{"compound": "rhombohedral barium iridium oxide Ba₃Ir₂O₉", "space_group": "R3̄m", "system": "transition: Néel", "method": "r2SCAN linear response, Monte Carlo", "AFM transition temperature T_N from linear-response Jij [K]": 174}